Within r2SCAN meta-GGA, Sr2PbZr3O9 (Pnma, no. 62) is found to have a volumetric mass density of 6.30 g/cm^3, a decomposition energy ΔEd (compound minus competing phases) of 12 meV per atom and an atomisation energy per atom of 6.57 eV atom⁻¹. Within Boltzmann equation in PET-MAD, on a structure that the potential relaxed and DFT didn't, Ac2O3 (Ia-3) (temperature: 300) is found to have a direction-averaged lattice thermal conductivity at 300 K from the phonon BTE with a machine-learning interatomic potential of 4.59 W/mK, a κL along the highest-κL direction (BTE, MLIP, 300 K) of 4.59 W/mK, a lattice contribution to the thermal conductivity at 300 K, minimized over direction (Boltzmann equation, ML interatomic potential) of 4.59 W/mK, a ratio of largest to smallest principal lattice thermal conductivity at 300 K from the phonon Boltzmann equation with a machine-learnt potential of 1.00, an average lattice thermal conductivity without isotope scattering at 300 K from the Boltzmann transport equation with a machine-learned interatomic potential of 4.59 W/mK and an average phonon linewidth-to-frequency ratio at 300 K from the Boltzmann transport equation with a machine-learned interatomic potential of 2.75 %. Within r2SCAN meta-GGA, the ScV4C4H(100) surface (I4/m, no. 87) is found to have an E_vac − EF of 3.91 eV. the Zn4B6O13(211) surface (I-43m, no. 217) was studied in r2SCAN meta-GGA, where its surface energy γ equals 1.33 J/m². Within r2SCAN meta-GGA, GdRuBe2B2 (Pbam) is found to have a modulus of elasticity in shear of 115 GPa and an E-modulus of 280 GPa. Within r2SCAN meta-GGA, ScWMoB6 (R3m) is found to have an incompressibility of 272 GPa. Within r2SCAN meta-GGA, Ac4AsS3 (C2/m, no. 12) is found to have a net magnetic moment μ of 0.00 μ_B/atom. Within r2SCAN+rVV10, TlCu2TaTe4 (C2, no. 5) is found to have an E-modulus of 29 GPa.